According to r²SCAN+rVV10, LiCaUS₄ (Imma, No. 74) has a ⟨V_Bader⟩(Li) of 4.2 Å³, a ⟨V_Bader⟩(Ca) of 13.1 Å³, a ⟨V_Bader⟩(U) of 18.5 Å³ and a ⟨V_Bader⟩(S) of 34.4 Å³. At the r²SCAN level, MnNpSe₃ (Cmcm, No. 63) shows a magnitude of the Mn spin magnetic moment with spin-orbit coupling of 4.23 μ_B, a magnitude of the Np spin magnetic moment with spin-orbit coupling of 3.16 μ_B and a net spin magnetic moment including spin–orbit interaction of 7.88 μB per formula unit. According to r²SCAN, Nb₃CrB₇ (Cmcm, No. 63) has an elastic tensor component C44 of 212 GPa, an elastic tensor component C55 of 238 GPa and an elastic tensor component C66 of 228 GPa. According to r²SCAN shifted to the HSE06 gap, RbBaSiO₃(OH) (P2₁, No. 4) has an absorption threshold for vertical transitions at α = 1 μm⁻¹ of 6.43 eV, a calculated absorption edge offset above E_g of 0.87 eV, an absorption threshold for vertical transitions at α = 10 μm⁻¹ of 7.07 eV, a direct optical absorption coefficient α at λ = 589 nm of 0.00 per μm and an ideal PCE at 0.5 μm absorber thickness (direct transitions only) of 0.0 %. According to r²SCAN+rVV10, TlIn₂GaSe₄ (I222, No. 23) has a 4s orbital population per Ga atom (occupied states) of 1.0, a VBM-referenced center of mass of the occupied Ga 4s partial DOS of -7.44 eV, a 4p orbital population per Ga atom (occupied states) of 1.7, a 4p orbital population per Se atom (occupied states) of 4.5 and a VBM-referenced center of mass of the occupied Se 4p partial DOS of -2.85 eV. According to r²SCAN, Y₆Ge₂AsS₃ (C2/m, No. 12) has an Y-4d N(E_F) per eV per Y atom of 0.26, a Ge-4s N(E_F) per eV per Ge atom of 0.001, a Ge-4p N(E_F) per eV per Ge atom of 0.11, an As-4s N(E_F) per eV per As atom of 0.001, an As-4p N(E_F) per eV per As atom of 0.053 and a S-3p N(E_F) per eV per S atom of 0.038. At the r²SCAN+rVV10 level, InSnSe (I4/mmm, No. 139) shows an average partial charge on indium by Bader partitioning of 0.81 e, an average partial charge on tin by Bader partitioning of 0.12 e and an average partial charge on selenium by Bader partitioning of -0.92 e. According to r²SCAN+U, Cu2Mn3Sn(PO4)6 (P1) has a distance to the convex hull of 58 meV per atom, a crystallographic density D_x of 3.76 g/cm^3 and a formation energy with SOC of -2.110 eV per atom. According to r²SCAN, La₂RhSi₂ (C2/m, No. 12) has a CIELAB lightness L* of 73, a CIELAB a* of 5, a b* of 0.00 and a colour coordinate C* (CIELAB) of 5. According to r²SCAN+U, BiCr₂GeO₈ (Cmmm, No. 65) has a ρλ figure of merit along the worst transport axis of 137 ×10⁻¹⁶ Ω m² and a spin polarisation of the current of 100 %. According to r²SCAN, InAlN₂ (I-42d, No. 122) has a 5s orbital population per In atom (occupied states) of 0.8, a VBM-referenced center of mass of the occupied In 5s partial DOS of -5.30 eV, a 5p orbital population per In atom (occupied states) of 1.0, a VBM-referenced center of mass of the occupied In 5p partial DOS of -2.61 eV, a 3p orbital population per Al atom (occupied states) of 0.9 and a VBM-referenced center of mass of the occupied Al 3p partial DOS of -3.13 eV. According to r²SCAN, PdAgZn₃ (P2₁/m, No. 11) has an interband contribution to ε_2 at 3 eV of 6.7 and an interband contribution to ε_2 at 5 eV of 4.9.